Simulation summary

K$_4$F$_3$Br in Pmmm / vdW-DF-cx / lowest q = 0 optical phonon frequency ν$_{opt}$ (minus sign if imaginary) -50.18 cm^-1
Ga$_2$BP$_2$As in I$\bar{4}$m2 / GGA-PBEsol / lowest q = 0 optical phonon frequency ν$_{opt}$ (minus sign if imaginary) 78.48 cm^-1
RbSc$_2$TlSe$_4$ in P$\bar{6}$m2 / PET-OMAD-S (machine-learned potential) / lowest q = 0 optical phonon frequency ν$_{opt}$ (minus sign if imaginary) 40.95 cm^-1
Tl$_2$TeCl$_4$Br$_2$ in I4/mmm / PET-OMAD-S (machine-learned potential) / lowest q = 0 optical phonon frequency ν$_{opt}$ (minus sign if imaginary) -52.25 cm^-1